First-principles data

formula  system  method  remark  result
gas-phase reaction Al(CH3)Cl2 → AlCl2 + CH3  -  RPBE//PBE0-D3(BJ)  not checked against measurements  reaction enthalpy at 298 K 308.5 kJ/mol
low-density amorphous InGaZnO4 (5.24 g/cm³)  O atom (bonded to 1 In and 2 Ga at 1.86 to 2.11 Å), defect-free, quenched sample 1  r2SCAN  such values missed their lab check; a learned potential made the glass  quadrupole coupling C_Q of ¹⁷O 5.33 MHz; field-gradient asymmetry η 0.36